Calculated properties

With r2SCAN ΔSCF on r2SCAN+rVV10 geometries, we obtain for a Cl atom (in Cl3Ti; bonded to Ti, and to 2 Hf of the surface) of the adsorbed product of the step TiCl3* → TiCl2* + Cl* (earlier: TiCl4 dissociates at its bond to Cl) on clean (-111) face of HfO2 in the monoclinic phase (θ = 0.76 nm⁻²) (remark: its lab check passed, but had no case like this; the product may have lower forms) a Cl 2p3/2 binding energy (referenced to the vacuum level of the adsorbate-free surface, calibrated to one measured line) of 203.78 eV.